First-principles data

amorphous InGaZnO₄ quenched at 270 K/ps, Zn atom (bonded to 5 O at 1.93 to 2.50 Å), undefected host, quenched structure no. 2 / r2SCAN with semicore states (remark: such values missed their lab check; a learned potential made the glass) / C_Q(⁶⁷Zn) 25.9 MHz